Computed values

## the gas-phase ion-pair formation e⁻ + Sc(OMe) → Sc⁺ + OCH3⁻ + e⁻
r²SCAN-D4//ωB97X-D3(BJ) results
remark: not checked against measurements; an electronic state is unsure
thermochemical reaction threshold ΔE(0 K): 9.34 eV

## electron-impact ion-pair formation from gas-phase COS giving CO⁺ and S⁻
r²SCAN-D4//ωB97X-D3(BJ) results
remark: not checked against measurements
thermochemical reaction threshold ΔE(0 K): 15.35 eV

## gas-phase ion-pair process e⁻ + Lu(OH)<sub>3</sub> → Lu(OH)<sub>2</sub>⁺ + OH⁻ + e⁻
r²SCAN-D4//ωB97X-D3(BJ) results
remark: not checked against measurements
thermochemical reaction threshold ΔE(0 K): 9.50 eV

## gas-phase dissociative electron attachment e⁻ + HfCl2(OiPr) → HfCl(OiPr) + Cl⁻
ωB97M-V//ωB97X-D3(BJ) results
remark: not checked against measurements; the spin-orbit correction may lower a closed shell slightly too much
thermochemical reaction threshold ΔE(0 K): 1.44 eV

## the gas-phase dissociative ionization e⁻ + RuOF → RuF + O⁺ + 2 e⁻
PBE0-D3(BJ)//ωB97X-D3(BJ) results
remark: not checked against measurements; a ground state's spin is unsure
thermochemical reaction threshold ΔE(0 K): 18.72 eV

## gas-phase dissociative ionization e⁻ + AlH3(OMe2) → AlH3 + Me2O⁺ + 2 e⁻
CCSD(T)//ωB97X-D3(BJ) results
remark: not checked against measurements
thermochemical reaction threshold ΔE(0 K): 10.92 eV

## the gas-phase dissociative ionization e⁻ + CH2SiH3 → SiH3 + CH2⁺ + 2 e⁻, parent molecule: silylmethyl radical
CCSD(T)//ωB97X-D3(BJ) results
remark: not checked against measurements
thermochemical reaction threshold ΔE(0 K): 14.47 eV

## dissociative ionization of gaseous AlH<sub>2</sub>F into AlH<sub>2</sub> + F⁺ + 2 e⁻ by electron impact
ωB97M-V//ωB97X-D3(BJ) results
remark: not checked against measurements
thermochemical reaction threshold ΔE(0 K): 24.26 eV

## gas-phase dissociative electron attachment e⁻ + hmds → (CH3)2SiNSi(CH3)3 + CH3⁻, parent molecule: bis(trimethylsilyl)aminyl radical
ωB97M-V//ωB97X-D3(BJ) results
remark: not checked against measurements
thermochemical reaction threshold ΔE(0 K): 1.56 eV

## gas-phase dissociative ionization e⁻ + Fe(acac) → Fe⁺ + acac + 2 e⁻, acac: acetylacetonato
PBE0-D3(BJ)//ωB97X-D3(BJ) results
remark: not checked against measurements; a ground state's spin is unsure
thermochemical reaction threshold ΔE(0 K): 11.19 eV

## electron-impact ion-pair formation from gas-phase CoF<sub>2</sub>Cl giving CoF<sub>2</sub>⁺ and Cl⁻
ωB97M-V//ωB97X-D3(BJ) results
remark: not checked against measurements
thermochemical reaction threshold ΔE(0 K): 9.54 eV

## gas-phase dissociative ionization e⁻ + W(OMe)4 → W(OMe)3⁺ + OCH3 + 2 e⁻
r²SCAN-D4//ωB97X-D3(BJ) results
remark: not checked against measurements
thermochemical reaction threshold ΔE(0 K): 9.51 eV

## the gas-phase dissociative electron attachment e⁻ + TiOBr → TiO⁻ + Br
PBE0-D3(BJ)//ωB97X-D3(BJ) results
remark: not checked against measurements
thermochemical reaction threshold ΔE(0 K): 2.89 eV

## gas-phase DEA channel In(SiH<sub>3</sub>)<sub>3</sub> + e⁻ → In(SiH<sub>3</sub>)<sub>2</sub>⁻ + SiH<sub>3</sub>
ωB97M-V//ωB97X-D3(BJ) results
remark: not checked against measurements
thermochemical reaction threshold ΔE(0 K): 0.65 eV

## dissociative ionization of gaseous GeH<sub>4</sub> into GeH<sub>3</sub> + H⁺ + 2 e⁻ by electron impact
PBE0-D3(BJ)//ωB97X-D3(BJ) results
remark: not checked against measurements
thermochemical reaction threshold ΔE(0 K): 17.10 eV

## dissociative ionization of gaseous SiBr<sub>2</sub> into SiBr + Br⁺ + 2 e⁻ by electron impact
PBE0-D3(BJ)//ωB97X-D3(BJ) results
remark: not checked against measurements
thermochemical reaction threshold ΔE(0 K): 15.44 eV

## Cl-loss channel forming AlCl2⁻ in DEA to gaseous AlCl3
B2GP-PLYP-D3(BJ)//ωB97X-D3(BJ) results
remark: not checked against measurements
thermochemical reaction threshold ΔE(0 K): 2.63 eV

## the gas-phase dissociative electron attachment e⁻ + PCl → P + Cl⁻
ωB97M-V//ωB97X-D3(BJ) results
remark: not checked against measurements
thermochemical reaction threshold ΔE(0 K): -0.15 eV

## the gas-phase dissociative electron attachment e⁻ + Ni(iPr-amd) → Ni⁻ + iPr-amd, iPr-amd: N,N'-diisopropylacetamidinato
ωB97M-V//ωB97X-D3(BJ) results
remark: not checked against measurements
thermochemical reaction threshold ΔE(0 K): 2.24 eV

## dissociative ionization of gaseous VI<sub>4</sub> into VI<sub>3</sub> + I⁺ + 2 e⁻ by electron impact
PBE0-D3(BJ)//ωB97X-D3(BJ) results
remark: not checked against measurements; includes a large, rough spin-orbit shift
thermochemical reaction threshold ΔE(0 K): 12.15 eV

## dissociative attachment (e + BaO → Ba + O⁻, gas phase)
ωB97M-V//ωB97X-D3(BJ) results
remark: not checked against measurements
thermochemical reaction threshold ΔE(0 K): 4.07 eV

## the gas-phase dissociative ionization e⁻ + SbH2(iPr) → SbH(iPr)⁺ (rearranged) + H + 2 e⁻
CCSD(T)//ωB97X-D3(BJ) results
remark: not checked against measurements
thermochemical reaction threshold ΔE(0 K): 10.43 eV

## the gas-phase ion-pair formation e⁻ + SiFI → SiF⁺ + I⁻ + e⁻
ωB97M-V//ωB97X-D3(BJ) results
remark: not checked against measurements
thermochemical reaction threshold ΔE(0 K): 7.31 eV

## the gas-phase dissociative ionization e⁻ + SiH3(nBu) → SiH3 + nBu⁺ (rearranged) + 2 e⁻
ωB97M-V//ωB97X-D3(BJ) results
remark: not checked against measurements
thermochemical reaction threshold ΔE(0 K): 10.61 eV